Simulation summary

zinc-blende CdS [F-43m], Mo on Cd's site by HSE06 => distance from the Mo atom to its nearest neighbour, S (charge +2) 2.31 Å, displacement of the Mo atom from the lattice site (charge +2) 0.04 Å, distance from the Mo atom to its nearest neighbour, S (charge +1) 2.39 Å, displacement of the Mo atom from the lattice site (charge +1) 0.08 Å, distance from the Mo atom to its nearest neighbour, S (charge 0) 2.46 Å, displacement of the Mo atom from the lattice site (charge 0) 0.03 Å